(101)-oriented alpha-cristobalite SiO₂ with 4.9 Q3 Si-OH surface sites per nm², band of the torsion of CH3 bonded to N (mixed with the skeletal bend at Hf bonded to three N and two O; skeletal bend at N bonded to two C and Hf; one mode per cell) at the reacting site after the step O-H* + HfCp(NMe2)3 → O-Hf(NMe2)3* + CpH, cell area 1.6 nm² by rev-vdW-DF2 (remark: such values missed their lab check in r2SCAN+rVV10; the product may have lower forms; less sure, as it couples to atoms that were held) => harmonic wavenumber 287 cm-1
otherwise H-terminated Si(001)-2×1, band of the wag of GeH2 bonded to two Ge (mixed with the bend of SiH bonded to Ge and two Si; one mode per cell) at the reacting site after the step Ge2H6(g) → Ge2H5* + H* (at the two atoms of one dimer (bare Si and bare Ge)), cell area 2.4 nm² by r²SCAN+rVV10 (remark: the product may have lower forms) => harmonic wavenumber 605 cm-1, harmonic wavenumber with D in place of H 437 cm-1